DFT results

| compound | space group | method | calculated excess of the least direct gap over the band gap in LAK [eV] |
|---|---|---|---|
| zinc-blende AlP | F-43m | LAK | 2.06 |